Task: estimate the ωB97M-V//r²SCAN+rVV10 result for the reaction C8H11O3Si* + H* → C8H12O3Si at a full inhibitor layer of trimethoxy(phenyl)silane (bound by SiPh(OMe)3 + H* → SiC8H11O2* + CH4O; 2.5 per nm²) on amorphous HfO2 with 6.7 OH per nm² (1.19 nm² cell) (remark: r2SCAN+rVV10 missed its lab check on layers' densities and losses; an unconfirmed saddle; one patch of a glass that a learned potential made).
Answer: activation barrier 1.26 eV

Task: estimate the r²SCAN+rVV10 result for the reaction [C6H5N]H* + ZnEt2 → [C6H5N]ZnEt* + C2H6 (ZnEt2 = diethylzinc) at a full inhibitor layer of aniline (bound by aniline → C6H6N* + ½ H2; 4.5 per nm²), less one molecule per cell, on bare TiN(100) (1.78 nm² cell) (remark: not checked against measurements; its electronic state is in doubt).
Answer: barrier height measured from the adsorbed state 1.70 eV and reaction energy with the products still adsorbed, referenced to the separated reactants -1.70 eV

Q: What does optB88-vdW//r²SCAN+rVV10 give for the reaction Si-H* + Hf(NEtMe)4 → Si-Hf(NEtMe)3* + HNEtMe (Hf(NEtMe)4 = tetrakis(ethylmethylamido)hafnium) on Si(100)-(2×1) surface with one NH2 and one H per dimer and all NH2 groups aligned on one side of the row (1.18 nm² cell) (remark: r2SCAN+rVV10 missed its lab check on barriers; a lower path may exist; crowded by its periodic images)?
A: The barrier height measured from the adsorbed state is 1.09 eV and the transition-state energy relative to the separated reactants is -0.12 eV.

Task: estimate the optB88-vdW//r²SCAN+rVV10 result for the reaction RuO4 → RuO4* (between the inhibitors) at a full inhibitor layer of butanoic acid (bound by nPrCOOH → C4H7O2* + ½ H2; 6.3 per nm²), less one molecule per cell, on clean Ru(0001) surface (1.57 nm² cell) (remark: not checked against measurements; the adsorbed precursor is ionized, so this holds only at about one per cell; the inhibitors move aside, over an unknown barrier; the top may be a constrained point on the way into the layer).
Answer: barrier height measured from the adsorbed state 0.79 eV

Task: estimate the rev-vdW-DF2//r²SCAN+rVV10 result for the reaction Mo(cht)(CO)3 → Mo(cht)(CO)2* + CO* (Mo(cht)(CO)3 = tricarbonyl(cycloheptatriene)molybdenum) at a full inhibitor layer of butanethiol (bound by BuSH → C4H9S* + ½ H2; 6.1 per nm²) on clean W(110) surface (1.48 nm² cell) (remark: not checked against measurements; from a constrained structure, not a true saddle; its electronic state is in doubt; the inhibitors move aside, over an unknown barrier).
Answer: barrier height measured from the adsorbed state 8.36 eV

Task: estimate the ωB97M-V//r²SCAN+rVV10 result for the reaction Hf(MeCp)2Me(OMe) → Hf(MeCp)2(OMe)* + Me* (opening one of the surface's Si-O bonds; Hf(MeCp)2Me(OMe) = methoxo(methyl)bis(methylcyclopentadienyl)hafnium) on dehydrated a-SiO2 (1.4 free OH nm⁻², strained and exposed Si) (1.45 nm² cell) (remark: r2SCAN+rVV10 missed its lab check on barriers; a higher saddle may lie on the way; one patch of a glass that a learned potential made; the slab has a lower form).
Answer: barrier height measured from the adsorbed state 0.93 eV and transition-state energy relative to the separated reactants -1.47 eV

Q: What does r²SCAN+rVV10 give for the reaction Ru(cymene)(chd·H)* + H2 → RuH(cymene)(chd·H)* + H* (with that H on an atom that held the fragment) on amorphous Si3N4 with 4.3 NH2 and 4.3 NH per nm², carrying the product of N-H* + Ru(cymene)(chd) → N-Ru(cymene)(chd·H)* (1.16 nm² cell) (remark: not checked against measurements; a lower path may exist; its edge-sharing tetrahedra may be unusually reactive; one patch of a glass that a learned potential made; the reference surface relaxed to a lower form; the slab has a lower form; the surface rearranged as it relaxed)?
A: The barrier height measured from the adsorbed state is 1.01 eV and the transition-state energy relative to the separated reactants is 0.90 eV.